Crystal & Space group & Functional & Result \\
\hline
Y$_{2}$ZnIn & #38 & PET-MAD-S 1.6 (machine-learned potential) & volume 25.8 Å³ per atom \\
CaHfO3 & R-3 & v2-sregTM & calculated minimum direct band gap 5.143 eV \\